DFT results

| crystal | system | method | remark | quadrupole coupling C_Q of ¹¹⁵In [MHz] | field-gradient asymmetry η |
|---|---|---|---|---|---|
| amorphous InGaZnO4 | In atom (bonded to 6 O; to 5 O without the defect; 2.14 Å from the defect) at an O vacancy (charge +2; the missing O was bonded to 3 In and 1 Ga; nearest metals In at 2.1 Å, Ga at 2.3 Å, In at 2.5 Å, In at 3.0 Å and Ga at 3.3 Å) | r²SCAN | such values missed their lab check, which had only other elements; a learned potential made the glass; includes a lasting rearrangement of the glass | -261 | 0.46 |